crystal; space group; case; theory; remark; result
(010) PtPdGe₂ surface; Pmn2₁; 5.7-Å-thick slab; PBE; -; average DOS within approximately ±0.2 eV of the Fermi level 0.499 states/eV per atom
HfTaSi; Pnma; (010) surface, 7.2 Å film; optB88-vdW; -; average DOS within approximately ±0.2 eV of the Fermi level 0.792 states/eV per atom
(110) FeNiB surface; Fmmm; 7.1-Å-thick slab; PBEsol; -; "average DOS within approximately ±0.2 eV of the Fermi level 0.828 states/eV per atom; DOS spin polarization near EF -37.83 %; maximum spin magnetic moment on a single atom 2.738 μ_B"
RuNi; R3̄m; -; WC; -; "average DOS within approximately ±0.2 eV of the Fermi level 1.353 states/eV per atom; ⟨vF⟩ 3.632 10⁵ m/s"
(001) pyrite-type nickel disulphide surface; Pa3̄; 5.5-Å-thick slab; r2SCAN; -; average DOS within approximately ±0.2 eV of the Fermi level 0.426 states/eV per atom
SbGaSe₂Te; R3m; -; PBE+D4; -; average DOS within approximately ±0.2 eV of the Fermi level 0.165 states/eV per atom
(100) Ti₂IrNiGe₂ surface; Pmn2₁; 5.8-Å-thick slab; r2SCAN; -; average DOS within approximately ±0.2 eV of the Fermi level 0.566 states/eV per atom
BeAlB; -; (110)-oriented film, around 9 angstroms thick, outermost aluminum swapped out for thallium; PBEsol; doubtful; average DOS within approximately ±0.2 eV of the Fermi level 0.332 states/eV per atom
(111) antifluorite dirhodium phosphide surface; -; 12.7-Å-thick slab; PBE; -; average DOS within approximately ±0.2 eV of the Fermi level 0.462 states/eV per atom
Ag₂NiSn; P4/nmm; -; MS2; -; average DOS within approximately ±0.2 eV of the Fermi level 0.424 states/eV per atom
platinum digermanide (PtGe₂); Pnnm; (001) surface plane, 5.8-Å-thick slab; PBEsol; doubtful; average DOS within approximately ±0.2 eV of the Fermi level 0.442 states/eV per atom
(001) tetragonal tungsten silicide surface; I4/mmm; 15.6-Å-thick slab; PBEsol; -; average DOS within approximately ±0.2 eV of the Fermi level 0.376 states/eV per atom
(112̄0) CdPb surface; P6̄m2; 10.2-Å-thick slab; PBEsol; doubtful; average DOS within approximately ±0.2 eV of the Fermi level 0.429 states/eV per atom
AuCu; -; (110) film, about 10 Å thick, with Ti for the outermost Au; PBEsol; doubtful; average DOS within approximately ±0.2 eV of the Fermi level 1.014 states/eV per atom
CuPt-ordered InGaSb₂; -; -; LDA; doubtful; average DOS within approximately ±0.2 eV of the Fermi level 0.029 states/eV per atom
WMo; Imma; -; PBE; -; average DOS within approximately ±0.2 eV of the Fermi level 0.522 states/eV per atom
(112̄0) PdGa₂Al₂Ge surface; R3m; 8.6-Å-thick slab; PBE; -; average DOS within approximately ±0.2 eV of the Fermi level 0.325 states/eV per atom
HfZrN2; R-3m; (10-10) surface, 3.7 Å film; r2SCAN; -; average DOS within approximately ±0.2 eV of the Fermi level 0.425 states/eV per atom
ScAg₂; -; (001)-oriented film, around 14 angstroms thick, outermost silver swapped out for copper; LDA; -; average DOS within approximately ±0.2 eV of the Fermi level 0.777 states/eV per atom
indium monoantimonide (InSb); -; (100)-oriented film, slab thickness of about 12 Å; RPBE; -; average DOS within approximately ±0.2 eV of the Fermi level 0.396 states/eV per atom
(001) face-centered cubic titanium surface; -; 6.1-Å-thick slab; PBE; -; average DOS within approximately ±0.2 eV of the Fermi level 2.242 states/eV per atom
(112̄0) Cd₂SSe surface; R3̄m; 6.0-Å-thick slab; PBEsol; doubtful; average DOS within approximately ±0.2 eV of the Fermi level 0.377 states/eV per atom
SnSiGe₂; R3m; -; PBE+D3; -; average DOS within approximately ±0.2 eV of the Fermi level 0.047 states/eV per atom
(110) CoNi₂Si₆ surface; Immm; 12.3-Å-thick slab; PBEsol; -; average DOS within approximately ±0.2 eV of the Fermi level 0.198 states/eV per atom
(112̄0) AuPdSn₂ surface; P3̄m1; 8.5-Å-thick slab; PBE; -; average DOS within approximately ±0.2 eV of the Fermi level 0.641 states/eV per atom
(0001) α-dititanium trioxide surface; -; 4.6-Å-thick slab; WC; -; average DOS within approximately ±0.2 eV of the Fermi level 0.625 states/eV per atom
(110) B2 AlPt surface; Pm3̄m; 13.0-Å-thick slab; PBE; -; average DOS within approximately ±0.2 eV of the Fermi level 0.344 states/eV per atom
Co3Ir; P63/mmc; (0001) surface, 8.2 Å film; PBE; -; "average DOS within approximately ±0.2 eV of the Fermi level 1.337 states/eV per atom; DOS spin polarization near EF -28.33 %; maximum spin magnetic moment on a single atom 1.722 μ_B"
LiC6; P6/mmm; (10-10) surface, 7.5 Å film; PBEsol; -; average DOS within approximately ±0.2 eV of the Fermi level 0.303 states/eV per atom
elemental rhodium (Rh); Fm3̄m; (111) surface plane, 10.9-Å-thick slab; LDA; doubtful: the k-mesh, or the interpolation on it, may be too coarse; average DOS within approximately ±0.2 eV of the Fermi level 1.531 states/eV per atom
(100) NbW₂ surface; I4/mmm; 6.4-Å-thick slab; PBE; -; average DOS within approximately ±0.2 eV of the Fermi level 0.929 states/eV per atom
(101̄0) AgAl surface; P3̄m1; 7.7-Å-thick slab; WC; doubtful; average DOS within approximately ±0.2 eV of the Fermi level 0.308 states/eV per atom